{"formula": "Zn segregated at the Σ5 (310)[001] symmetric tilt grain boundary in fcc Cu", "case": "areal solute density 1/0.81 nm⁻²", "xc": "r2SCAN", "remark": "this method missed its lab check", "segregation energy from a substitutional site in bulk Cu (negative if bound) (most stable site) [eV]": -0.18}